barium tin tetrafluoride [P4/nmm], sheet, 2-layer-thick film / PBE+D3(BJ) / ionization potential: 5.56 eV
wurtzite cadmium(II) telluride(101̄0), film 15.7 angstroms in thickness / LDA / ionization potential: 5.38 eV [lab value: CdTe (phase not stated): ionisation energy 5.78 eV (p-type, quoted as hole affinity)]
InGaSe₂, neutral V_{Ga} defect in a sheet, calculated in a cell of 48 atoms / HSE03 / ionization potential: 5.72 eV
tin(II) oxide [Pmn2₁], sheet, 4-layer-thick film / PBE+D3(BJ) / ionization potential: 4.88 eV [lab value: SnO (P4/nmm): ionisation energy 4.65 eV (film, p-type, measured in air, photoelectron spectroscopy in air)]
chromium silicon tritelluride, neutral Cr_{Si} defect in a sheet, calculated in a cell of 30 atoms / PBE (remark: doubtful) / ionization potential: 5.06 eV
B2NP [P3m1], (11-20) surface, 7.2 Å film / PBE / ionization potential: 4.90 eV
orthorhombic tridymite (silicon(IV) oxide) [C222₁], (110) slab, film 4.4 angstroms in thickness / PBE / ionization potential: 8.47 eV [lab value: SiO2 (amorphous): ionisation energy 9.4 eV]
w-BN [P63mc], (10-10) surface, 4.4 Å film / PBEsol / ionization potential: 5.74 eV